low-density a-InGaZnO$_4$ model with ρ = 5.24 g·cm⁻³, Ga atom (bonded to 4 O at 1.77 to 1.85 Å), defect-free, quenched sample 5 by HSE06 on r²SCAN geometries (remark: such values missed their lab check; a learned potential made the glass) => C_Q(⁷¹Ga) -15.4 MHz